DFT results

SrVO$_{3}$(001)/wz-GaN(0001)/SrVO$_{3}$(001) heterostructure in short circuit with VO$_{2}$ electrode termination at both interfaces, monodomain film of 8 cation layers, SrVO$_{3}$ in the cubic perovskite structure strained to match it, abrupt interfaces | LDA on r2SCAN+rVV10 geometries (remark: not checked against measurements; an electrode reconstructed; sensitive to spin; a band edge is near the Fermi level in r2SCAN+rVV10, so carriers may spill into the film) | internal electric field along the film normal (positive along the polarization) -8.2 MV/cm
short-circuited TaN(111)/Hf$_{0.5}$Zr$_{0.5}$O$_{2}$(001)/TaN(111) capacitor with a polar Pca2_1 film and Ta-terminated electrodes, 8 cation planes thick, ordered alloy, rock-salt TaN strained to fit the film, abrupt single-domain model, polarization counted from cubic fluorite, with 1/2 O removed and 1/2 N added for each outermost cation at its top interface, polarized away from the top interface | RPBE on r2SCAN+rVV10 geometries (remark: not checked against measurements; an electrode reconstructed) | internal electric field along the film normal (positive along the polarization) 2.6 MV/cm
MFM capacitor at 0 V (ferroelectric: Pca21 ZrO$_{2}$ (111), both electrodes: Pd (111)), single-domain film of 6 cation layers, sharp interfaces, fcc Pd electrodes strained to the film lattice, P relative to cubic fluorite | r2SCAN+rVV10 (remark: not checked against measurements) | internal electric field along the film normal (positive along the polarization) -1.0 MV/cm
ferroelectric Pca2_1 HfO$_{2}$(111) film sandwiched between Ru(0001) electrodes under short-circuit conditions, monodomain layer 10 cation planes thick, abrupt junctions, hcp Ru strained to be commensurate with it, P taken as the difference from cubic fluorite | PBEsol on r2SCAN+rVV10 geometries (remark: not checked against measurements) | internal electric field along the film normal (positive along the polarization) 1.0 MV/cm